First-principles data

formula & space group & functional & remark & formation energy referenced to the Pnma phases of Sb$_{2}$S$_{3}$ and Bi$_{2}$S$_{3}$ [meV/atom] \\
\hline
Bi5Sb3S12 & Pm & TPSS & doubtful: it includes the strain energy of another functional's geometry & 5.390 \\